Computed values

Crystal; System; Method; Remark; Bond dissociation energy D_0 [eV]
gas-phase dissociation InCl2(dmae) → InCl2 + dmae; dmae: 2-dimethylaminoethoxo; PBE0-D3(BJ)//ωB97X-D3(BJ); not checked against measurements; 3.70